DFT results

DFT-LDA run on Bi2Mn2O3Se2 (I4/mmm), +1% uniaxial strain along [100] (remark: not the ground state) finished: mean density of states in a window of roughly ±0.2 eV centred on EF = 0.428 states/eV per atom, spin polarisation near the Fermi level = -7.37 %, largest local spin magnetic moment μ_spin = 3.638 μ_B
LAK run on AlGaPtPd (P4mm, No. 99) finished: mean density of states in a window of roughly ±0.2 eV centred on EF = 0.335 states/eV per atom, mean carrier speed at the Fermi energy = 9.282 10⁵ m/s
RPBE run on TlGaTe2 (R-3m) finished: mean density of states in a window of roughly ±0.2 eV centred on EF = 0.303 states/eV per atom
LDA (VWN) run on NbHfSe4 (P2/m, No. 10) finished: mean density of states in a window of roughly ±0.2 eV centred on EF = 0.430 states/eV per atom
GGA-PBEsol run on FeSc6Sb2 (P-62m, No. 189), -3% biaxial strain in the (0001) plane, other dimensions held finished: mean density of states in a window of roughly ±0.2 eV centred on EF = 0.914 states/eV per atom, elastic strain energy = 25.94 meV atom⁻¹, average in-plane stress (σxx + σyy)/2 (tensile > 0) = -6.910 GPa
DFT-LDA run on B2 RuTi (Pm-3m) finished: mean density of states in a window of roughly ±0.2 eV centred on EF = 0.262 states/eV per atom, mean carrier speed at the Fermi energy = 7.493 10⁵ m/s
revPBE run on CrSe2, sheet finished: mean density of states in a window of roughly ±0.2 eV centred on EF = 0.762 states/eV per atom, spin polarisation near the Fermi level = 83.51 %, largest local spin magnetic moment μ_spin = 2.443 μ_B
SCAN run on LaB6 (Pm-3m, No. 221), -1.5% uniaxial strain along [001] finished: mean density of states in a window of roughly ±0.2 eV centred on EF = 0.121 states/eV per atom, elastic strain energy = 3.732 meV atom⁻¹, uniaxial stress (+ tensile, − compressive) = -7.739 GPa
r2SCAN meta-GGA run on Ta2SiGe (Pmm2) finished: mean density of states in a window of roughly ±0.2 eV centred on EF = 0.343 states/eV per atom, mean carrier speed at the Fermi energy = 7.258 10⁵ m/s
PW91 run on Pd3Co3Fe2 (R-3m, No. 166) finished: mean density of states in a window of roughly ±0.2 eV centred on EF = 0.959 states/eV per atom, spin polarisation near the Fermi level = -71.67 %, largest local spin magnetic moment μ_spin = 2.990 μ_B
PBE+SOC run on silver subfluoride (Ag2F) (P-3m1, No. 164) finished: mean density of states in a window of roughly ±0.2 eV centred on EF = 0.128 states/eV per atom
GGA-PBE run on alpha′-InAg3 (Pm-3m, No. 221), +1.6% biaxial strain in the (111) plane finished: mean density of states in a window of roughly ±0.2 eV centred on EF = 0.318 states/eV per atom, mean carrier speed at the Fermi energy = 11.70 10⁵ m/s, average in-plane stress (σxx + σyy)/2 (tensile > 0) = 1.221 GPa
RPBE run on L12 PtFe3, at 9 GPa finished: mean density of states in a window of roughly ±0.2 eV centred on EF = 1.051 states/eV per atom, spin polarisation near the Fermi level = -64.22 %, largest local spin magnetic moment μ_spin = 2.698 μ_B; vs expt.: PtFe3 (ordered fcc, Pm-3m) at ambient pressure: ordered moment 2.7 μB (for Fe)
DFT-LDA run on Ni2OSBr2 (Pmm2, No. 25) finished: mean density of states in a window of roughly ±0.2 eV centred on EF = 0.551 states/eV per atom, spin polarisation near the Fermi level = 7.57 %, largest local spin magnetic moment μ_spin = 0.202 μ_B
PBE+SOC run on B1-MoN finished: mean density of states in a window of roughly ±0.2 eV centred on EF = 0.869 states/eV per atom, mean carrier speed at the Fermi energy = 5.843 10⁵ m/s
r2SCAN meta-GGA run on NiPtCoFe (Pmm2, No. 25), +1.6% uniaxial strain along [010], other dimensions held finished: mean density of states in a window of roughly ±0.2 eV centred on EF = 0.817 states/eV per atom, mean carrier speed at the Fermi energy = 3.181 10⁵ m/s, spin polarisation near the Fermi level = -63.69 %, largest local spin magnetic moment μ_spin = 3.060 μ_B
GGA-PBEsol run on Co2VTa (P4/mmm, No. 123), on the lattice of TaVRu2 finished: mean density of states in a window of roughly ±0.2 eV centred on EF = 0.979 states/eV per atom, mean carrier speed at the Fermi energy = 2.518 10⁵ m/s, spin polarisation near the Fermi level = 34.53 %, largest local spin magnetic moment μ_spin = 0.555 μ_B
rev-vdW-DF2 run on L11 NiCu (R-3m), -2.4% uniaxial strain along [1-100] (remark: doubtful) finished: mean density of states in a window of roughly ±0.2 eV centred on EF = 0.772 states/eV per atom
WC run on NbSn3S8, sheet finished: mean density of states in a window of roughly ±0.2 eV centred on EF = 0.356 states/eV per atom
GGA-PBEsol run on HfTe2, two-dimensional structure finished: mean density of states in a window of roughly ±0.2 eV centred on EF = 0.241 states/eV per atom
GGA-PBEsol run on ordered Ta0.5Nb0.5N (P-6m2, No. 187), -1% biaxial strain in the (0001) plane finished: mean density of states in a window of roughly ±0.2 eV centred on EF = 0.189 states/eV per atom, mean carrier speed at the Fermi energy = 4.184 10⁵ m/s
optB88-vdW run on ReMoS2Te2 (P3m1, No. 156), -4.5% biaxial strain in the (0001) plane finished: mean density of states in a window of roughly ±0.2 eV centred on EF = 0.320 states/eV per atom
DFT-LDA run on ordered Ta0.5Nb0.5 (Cmmm, No. 65) finished: mean density of states in a window of roughly ±0.2 eV centred on EF = 1.353 states/eV per atom, mean carrier speed at the Fermi energy = 5.572 10⁵ m/s
rVV10 run on PbSi2CGe2 (P3m1, No. 156) finished: mean density of states in a window of roughly ±0.2 eV centred on EF = 0.260 states/eV per atom